[r2SCAN+U] rubidium lanthanum plutonium chloride (RbLaPuCl6) [P-31c, trigonal]: quadrupole coupling size (La) = 13.0 MHz, highest NQR line (La) = 2.78 MHz, field gradient Vzz (Cl) = -2.57 ×10²¹ V/m², field gradient's asymmetry (Cl) = 0.21, quadrupole coupling size (Cl) = 5.08 MHz, highest NQR line (Cl) = 2.56 MHz
[DFT (r2SCAN)] calcium gallium tin oxide (CaGa2SnO6) [R-3, rhombohedral]: quadrupole coupling size (Ga) = 20.6 MHz, highest NQR line (Ga) = 10.3 MHz, field gradient Vzz (Sn) = 7.19 ×10²¹ V/m², field gradient's asymmetry (Sn) = 0.00, field gradient Vzz (O) = -3.96 ×10²¹ V/m², field gradient's asymmetry (O) = 0.48
[DFT (r2SCAN)] intermetallic ScZrGa6 [P4/mmm, tetragonal]: quadrupole coupling size (Zr) = 1.57 MHz, highest NQR line (Zr) = 0.472 MHz
[DFT (r2SCAN)] scandium cobalt hydride (ScCoH3) [Cmcm, orthorhombic]: quadrupole coupling size (Co) = 22.9 MHz, highest NQR line (Co) = 4.73 MHz
[DFT (r2SCAN)] SrTiSi2O7 [Cmcm, orthorhombic]: quadrupole coupling size (Ti) = 8.23 MHz, highest NQR line (Ti) = 1.74 MHz, field gradient Vzz (Si) = 2.35 ×10²¹ V/m², field gradient's asymmetry (Si) = 0.83
[r2SCAN+rVV10] rubidium potassium lead sulfide (RbKPbS2) [C2/m, monoclinic]: quadrupole coupling size (K) = 1.80 MHz, highest NQR line (K) = 0.908 MHz, field gradient Vzz (Pb) = -30.7 ×10²¹ V/m², field gradient's asymmetry (Pb) = 0.17
[DFT (r2SCAN)] intermetallic HfZrFe [C2/m, monoclinic]: quadrupole coupling size (Zr) = 16.6 MHz, highest NQR line (Zr) = 4.90 MHz, field gradient Vzz (Fe) = -4.21 ×10²¹ V/m², field gradient's asymmetry (Fe) = 0.36
[DFT (r2SCAN)] InGe2NbO8 [I-4m2, tetragonal]: quadrupole coupling size (Nb) = 38.9 MHz, highest NQR line (Nb) = 6.48 MHz
[r2SCAN+rVV10] sodium lithium protactinium iodide (NaLiPaI6) [P-31c, trigonal]: quadrupole coupling size (Li) = 0.0050 MHz, highest NQR line (Li) = 0.0025 MHz, field gradient Vzz (I) = -12.4 ×10²¹ V/m², field gradient's asymmetry (I) = 0.94, quadrupole coupling size (I) = 207 MHz, highest NQR line (I) = 55.2 MHz
[r2SCAN+rVV10] calcium lanthanum yttrium selenide (CaLaY2Se4) [P2/m, monoclinic]: quadrupole coupling size (La) = 4.28 MHz, highest NQR line (La) = 0.910 MHz
[DFT (r2SCAN)] lanthanum cobalt chloride (La2Co2Cl) [P-6m2, hexagonal]: quadrupole coupling size (Cl) = 1.87 MHz, highest NQR line (Cl) = 0.933 MHz
[DFT (r2SCAN)] niobium molybdenum boride (NbMoB) [Cmcm, orthorhombic]: quadrupole coupling size (Mo) = 0.923 MHz, highest NQR line (Mo) = 0.276 MHz, field gradient Vzz (B) = 0.29 ×10²¹ V/m², field gradient's asymmetry (B) = 0.60, quadrupole coupling size (B) = 0.287 MHz, highest NQR line (B) = 0.152 MHz
[DFT (r2SCAN)] intermetallic CaLaIn [P6_3/mmc, hexagonal]: quadrupole coupling size (La) = 27.0 MHz, highest NQR line (La) = 5.79 MHz, field gradient Vzz (In) = -0.64 ×10²¹ V/m², field gradient's asymmetry (In) = 0.00, quadrupole coupling size (In) = 11.9 MHz, highest NQR line (In) = 1.98 MHz
[DFT (r2SCAN)] BaSr2In6 [P6/mmm]: quadrupole coupling size (In) = 132 MHz, highest NQR line (In) = 21.8 MHz
[DFT (r2SCAN)] LaCo2Ga [R-3m]: quadrupole coupling size (Co) = 55.7 MHz, highest NQR line (Co) = 11.9 MHz, field gradient Vzz (Ga) = 10.5 ×10²¹ V/m², field gradient's asymmetry (Ga) = 0.00, quadrupole coupling size (Ga) = 43.4 MHz, highest NQR line (Ga) = 21.7 MHz
[r2SCAN+U+rVV10] cesium strontium manganese bromide (Cs2SrMnBr6) [P-3m1, trigonal]: quadrupole coupling size (Sr) = 30.5 MHz, highest NQR line (Sr) = 5.09 MHz, field gradient Vzz (Mn) = 0.00 ×10²¹ V/m², field gradient Vzz (Br) = 9.16 ×10²¹ V/m², field gradient's asymmetry (Br) = 0.52, quadrupole coupling size (Br) = 68.4 MHz